Relaxed structures from a DFT study of N on O's site next to N on O's site in La2O3 (P-3m1); on the O site with 6 La at a mean 2.73 Å and the O site with 4 La at a mean 2.39 Å

They can include metastable forms, forms that only their symmetry keeps from distorting, and reference structures, such as a clean host or a free molecule. Many lattices were held, and may come from another functional. Learned potentials proposed many of the starting structures, and made any amorphous part.

A supercell with the defect (48 La, 2 N and 70 O atoms, charge +1, net moment 1 μB), relaxed in HSE06:
120
Lattice="0 13.6321 0 11.8057 -6.816 0 0 -6.816 -12.254" pbc="T T T"
O 9.818 -10.21 -12.233
O 4.15 -6.851 -12.248
O 7.876 -6.819 -12.249
O 11.769 -6.831 -12.226
O 5.952 -3.394 -12.219
O 7.868 -0.013 -12.227
La 5.932 -7.924 -10.705
La 9.823 -7.936 -10.741
La 3.98 -4.552 -10.722
La 0.008 -4.495 -10.721
La 7.853 -4.522 -10.707
La 9.791 -1.157 -10.707
La 1.96 -1.136 -10.742
La 5.913 -1.122 -10.743
La 0 2.235 -10.72
La 3.943 2.234 -10.723
La 7.925 2.262 -10.728
La 2.05 5.618 -10.701
O 7.87 -9.104 -10.072
O 11.796 -9.073 -10.083
O 1.984 -5.706 -10.145
O 9.818 -5.653 -10.067
O 3.931 -2.279 -10.117
O 1.959 1.124 -10.079
O 9.884 1.116 -10.105
O 5.946 1.157 -10.088
O 0.009 4.538 -10.134
O 3.994 4.511 -10.051
O 5.92 -5.669 -10.027
O 7.868 -2.268 -10.035
O 9.825 -7.932 -8.302
O 0.029 -4.534 -8.318
O 3.927 -4.549 -8.323
O 11.798 -4.54 -8.313
O 1.959 -1.136 -8.3
O 5.896 -1.121 -8.313
O 9.845 -1.14 -8.279
O 3.944 2.241 -8.293
O 7.924 2.271 -8.287
O 5.915 -7.943 -8.245
O 7.843 -4.514 -8.223
O 1.988 5.646 -8.241
La 11.782 -9.083 -7.673
La 3.939 -2.273 -7.685
La 1.966 1.149 -7.667
La 1.978 7.93 -7.653
La 5.878 -5.681 -7.606
La 9.816 -5.662 -7.632
La 11.803 -2.282 -7.649
La 7.857 -2.232 -7.613
La 5.941 1.146 -7.646
La 9.885 1.133 -7.631
La 3.973 4.503 -7.616
La 7.882 4.546 -7.637
O 7.863 0 -6.156
O 5.88 3.365 -6.164
O 0.016 6.875 -6.16
O 7.888 -6.807 -6.109
O 9.871 -3.404 -6.122
O 1.984 -3.348 -6.105
O 5.743 -3.318 -6.063
O 3.879 -0.055 -6.099
O 0.027 -0.013 -6.126
O 1.967 3.303 -6.1
O 9.925 3.449 -6.117
O 3.928 6.865 -6.127
La 1.929 -1.114 -4.832
La 9.833 -7.961 -4.612
La 7.885 -4.55 -4.613
La 3.915 -4.472 -4.579
La 5.821 -1.159 -4.577
La 9.817 -1.134 -4.633
La 7.842 2.249 -4.619
La 0.017 2.296 -4.611
La 3.916 2.262 -4.59
La 11.804 2.296 -4.593
La 1.975 5.728 -4.619
La 5.897 5.708 -4.63
O 9.849 -5.678 -3.974
O 7.847 -2.278 -3.992
O 5.877 1.112 -3.97
O 9.826 1.141 -3.987
O 7.837 4.521 -4.013
O 0.009 4.598 -4.001
O 3.927 4.559 -3.991
O 1.972 7.99 -3.956
O 5.903 7.98 -3.98
O 1.972 1.042 -3.839
O 0.081 11.409 -3.844
O 3.73 -2.153 -3.74
O 7.885 -4.551 -2.186
O 11.765 -4.437 -2.233
O 5.91 -1.171 -2.186
O 9.808 -1.136 -2.207
O 11.772 2.198 -2.161
O 3.993 2.347 -2.16
O 7.853 2.258 -2.202
O 1.975 5.711 -2.184
O 5.893 5.706 -2.205
O 9.733 5.672 -2.239
O 3.973 9.103 -2.18
La 9.849 -5.682 -1.557
La 7.867 -2.286 -1.535
La 11.788 -2.201 -1.546
La 5.896 1.105 -1.513
La 9.788 1.104 -1.534
La 1.96 1.414 -1.453
La 11.566 4.421 -1.453
La 7.811 4.524 -1.547
La 3.942 4.611 -1.535
La 1.988 7.992 -1.511
La 5.916 7.965 -1.533
La 4.019 -2.316 -1.378
N 1.12 -0.641 -0.7
N 0.023 -0.006 -0.212
O 5.844 -3.367 -0.102
O 9.775 3.42 -0.03
O 1.93 3.456 -0.034
O 3.959 6.822 0
O 2.109 10.09 -0.009
